Within r2SCAN+U+rVV10, AuCrO2 (gold chromium oxide) (R-3m) is found to have a net magnetic moment of 0.00 μB per atom.